Computed values

Q: What does MACE-MPA-0 (machine-learned potential) give for cubic LiIn2Sn [Fm-3m]?
A: The volume is 25.6 Å³ per atom.

Task: estimate the Stillinger-Weber (force field) result for HgZn3Te4 [P3m1] (+1.5% biaxial strain in the (11-20) plane).
Answer: volume 30.1 Å³ per atom

Q: What does GGA-PBEsol give for orthorhombic AuCuNiSn [Pmm2]?
A: The density is 12.14 g/cm³, the mean distance to the nearest neighbour is 2.633 Å, the lattice constant a is 4.330 Å, the lattice constant b is 5.491 Å, the lattice constant c is 5.036 Å and the mean distance from the Au site to its 12 nearest neighbours is 2.792 Å.

Q: What does GGA-PBE give for Na3InF6 [P21/c]?
A: The volume is 14.4 Å³ per atom.

Task: estimate the GGA-PBEsol result for an atomically thin sheet of silver monobromide (on the lattice of AgI).
Answer: mean distance to the nearest neighbour 2.725 Å, height between the outermost atoms 3.319 Å and mean distance from the Br site to its 4 nearest neighbours 2.725 Å

Task: estimate the DFT-LDA result for rhombohedral K2TaNbO6 [R3m].
Answer: density 5.990 g/cm³, mean distance to the nearest neighbour 2.118 Å, lattice constant a 5.600 Å, lattice constant c 13.72 Å and mean distance from the K site to its 6 nearest neighbours 2.787 Å

Task: estimate the DFT-LDA result for trigonal InAlP2 [P3m1].
Answer: shear modulus (Hill average) 38.46 GPa, Young's modulus (Hill average) 98.96 GPa, elastic constant C11 131.9 GPa, elastic constant C12 54.43 GPa and elastic constant C13 40.92 GPa

Q: What does MACE-MPA-0 (machine-learned potential) give for monoclinic Pd2CoPtGe4 [Pm]?
A: The volume is 15.7 Å³ per atom.

Task: estimate the GGA-PBEsol result for rock-salt SnTe [Fm-3m].
Answer: longitudinal speed of sound in a polycrystal 3.685 km/s, transverse speed of sound in a polycrystal 2.185 km/s and elastic Debye temperature 229.6 K
When it is measured, the longitudinal speed of sound is 3.23 km/s (298 K), the transverse speed of sound is 1838 m/s and the Debye temperature is 184 K (from elastic constants, ultrasonic pulse echo).

Q: What does PBE+D3(BJ) give for Sb2S3 [R-3m] (-1.2% biaxial strain in the (0001) plane) (remark: without LO-TO splitting)?
A: The highest zone-center phonon frequency is 298 cm⁻¹.

Q: What does PET-OMat-S (machine-learned potential) give for L10 FeNi [P4/mmm] (+2% biaxial strain in the (001) plane, other dimensions held) (remark: without LO-TO splitting)?
A: The highest zone-center phonon frequency is 262 cm⁻¹.

Q: What does PBE0@PBE give for Ruddlesden-Popper dibarium stannate [I4/mmm] (-3.6% biaxial strain in the (001) plane, other dimensions held)?
A: The calculated band gap is 5.36 eV.